Computed values

m-HfO₂, Sc replacing Hf paired with Li at an interstitial site (Sc_Hf–Liᵢ), charge +1, spin 1/2, about C1 symmetry, nucleus: Sc with 7 O at 2.04 to 2.27 Å and 1 Li at 2.43 Å, part of the defect, 2.19 Å from the atom with the most spin by r²SCAN on HSE06 geometries => net spin within the atom's Voronoi cell -0.012 electrons
4H-SiC, Au replacing Si (Au_Si), 4H polytype, charge -1, spin 1, on the hexagonal site of Si, about Cs symmetry, nucleus: Si with 4 C at 1.83 to 1.89 Å, 3.16 Å from the atom with the most spin, mean of 2 alike by PBEsol on HSE06 geometries (remark: the ground state is unsure) => net spin within the atom's Voronoi cell 0.007 electrons
Si-I, Al at a substitutional site paired with Au at a substitutional site (Al_Si–Au_Si), charge 0, spin 1, about C3v symmetry, nucleus: Si with 3 Si at 2.34 to 2.37 Å and 1 Al at 2.43 Å, 4.05 Å from the atom with the most spin, mean of 3 alike by r²SCAN on HSE06 geometries (remark: the ground state is unsure) => net spin within the atom's Voronoi cell 0.036 electrons